Crystal	Theory	Result
monoclinic LiTa₃O₈(110) on cubic NaBr(110)	r2SCAN+rVV10 with HSE06 band edges	valence band offset of LiTa₃O₈ with respect to NaBr -1.27 eV; conduction band offset of LiTa₃O₈ with respect to NaBr -1.70 eV
P-43m Cu3NbSe4(110) on Fm-3m Mg2Sn(110)	r2SCAN+rVV10 with HSE06 band edges	valence band offset of Cu₃NbSe₄ with respect to Mg₂Sn -1.51 eV; conduction band offset of Cu₃NbSe₄ with respect to Mg₂Sn 0.598 eV
Fm-3m MgO(100) on Pm-3m Ca3BiN(100)	r2SCAN+rVV10 with HSE06 band edges	valence band offset of MgO with respect to Ca₃BiN -4.57 eV; conduction band offset of MgO with respect to Ca₃BiN 1.41 eV
cubic CaO(100) on rhombohedral AlF₃(101̄4), lattice match 3	r2SCAN+rVV10 with HSE06 band edges	valence band offset of CaO with respect to AlF₃ 5.92 eV; conduction band offset of CaO with respect to AlF₃ 0.489 eV
P-3m1 Li2CeP2(0001) on R-3m Bi2Se3(0001)	r2SCAN+rVV10 with HSE06 band edges	valence band offset of Li₂CeP₂ with respect to Bi₂Se₃ 0.882 eV; conduction band offset of Li₂CeP₂ with respect to Bi₂Se₃ 2.10 eV
cubic CaF₂(111) on SiO₂(101) (P4₁2₁2)	r2SCAN+rVV10 with HSE06 band edges	valence band offset of CaF₂ with respect to SiO₂ -0.843 eV; conduction band offset of CaF₂ with respect to SiO₂ 1.09 eV
cubic Ge(110) on cubic La₂Zr₂O₇(110)	r2SCAN+rVV10 with HSE06 band edges	valence band offset of Ge with respect to La₂Zr₂O₇ 3.77 eV; conduction band offset of Ge with respect to La₂Zr₂O₇ -1.11 eV
P3121 GeO2(10-10) on Cmce BaSiN2(010)	r2SCAN+rVV10 with HSE06 band edges	valence band offset of GeO₂ with respect to BaSiN₂ -3.95 eV; conduction band offset of GeO₂ with respect to BaSiN₂ -2.65 eV
tetragonal Sr₂TiO₄(001) on tetragonal Ga₂AsP(100) [zincblende (110)], lattice match 2	r2SCAN+rVV10 with HSE06 band edges	valence band offset of Sr₂TiO₄ with respect to Ga₂AsP -2.35 eV; conduction band offset of Sr₂TiO₄ with respect to Ga₂AsP -0.574 eV
cubic MgTe₂(110) on cubic NaCl(100)	r2SCAN+rVV10 with HSE06 band edges	valence band offset of MgTe₂ with respect to NaCl 3.46 eV; conduction band offset of MgTe₂ with respect to NaCl -1.48 eV
Pnma Bi2S3(100) on Cmc21 Bi2GeO5(110)	r2SCAN+rVV10 with HSE06 band edges	valence band offset of Bi₂S₃ with respect to Bi₂GeO₅ 1.01 eV; conduction band offset of Bi₂S₃ with respect to Bi₂GeO₅ -0.893 eV
tetragonal HfO₂(100) on cubic VFeSb(110), lattice match 2	r2SCAN+rVV10 with HSE06 band edges	valence band offset of HfO₂ with respect to VFeSb -3.56 eV; conduction band offset of HfO₂ with respect to VFeSb 1.30 eV
cubic ZnTe(110) on orthorhombic Mg₂PN₃(100)	r2SCAN+rVV10 with HSE06 band edges	valence band offset of ZnTe with respect to Mg₂PN₃ 0.0303 eV; conduction band offset of ZnTe with respect to Mg₂PN₃ -3.09 eV
orthorhombic SrV₂O₆(100) on trigonal Ge₂Sb₂Te₅(0001)	r2SCAN+rVV10 with HSE06 band edges	valence band offset of SrV₂O₆ with respect to Ge₂Sb₂Te₅ -3.80 eV; conduction band offset of SrV₂O₆ with respect to Ge₂Sb₂Te₅ 0.0735 eV
cubic PbTe(100) on tetragonal MgTa₂O₆(100)	r2SCAN+rVV10 with HSE06 band edges	valence band offset of PbTe with respect to MgTa₂O₆ 3.91 eV; conduction band offset of PbTe with respect to MgTa₂O₆ -0.145 eV
hexagonal WSe₂(0001) on triclinic Ca₂V₂O₇(001)	r2SCAN+rVV10 with HSE06 band edges	valence band offset of WSe₂ with respect to Ca₂V₂O₇ 2.68 eV; conduction band offset of WSe₂ with respect to Ca₂V₂O₇ -0.412 eV